| formula | symmetry | functional | shear modulus [GPa] | Young's modulus [GPa] | expt. |
|---|---|---|---|---|---|
| D023 hafnium trialuminide | I4/mmm, tetragonal | r²SCAN | 90 | 215 | - |
| CsBaZn[B(OH)₄]F₄ | I4̄, tetragonal | r²SCAN | 12 | 32 | - |
| dysprosium zirconium phosphide DyZrP₂ | R3̄m, rhombohedral | r²SCAN | 76 | 187 | - |
| HfTa₂ intermetallic | I4/mmm, tetragonal | r²SCAN | 57 | 153 | - |
| Ruddlesden-Popper dibarium stannate | I4/mmm, tetragonal | r²SCAN | 56 | 144 | - |
| Fe5Co4Al | P4/mmm | r²SCAN | 110 | 277 | - |
| ZrSi3 | Cmcm | r²SCAN | 92 | 222 | - |
| tantalum gallium nitride Ta₅Ga₂N | I4/mmm, tetragonal | r²SCAN | 65 | 176 | - |
| Hf3In | Pm-3m | r²SCAN | 67 | 167 | - |
| 2H-copper(I) gallium oxide | P6₃/mmc, hexagonal | r2SCAN+U | 63 | 168 | - |
| corundum-type titanium sesquioxide | - | r²SCAN | 96 | 254 | shear modulus = 94.5 GPa |
| TlPbBiMg3In2O12 | R3 | r²SCAN | 67 | 174 | - |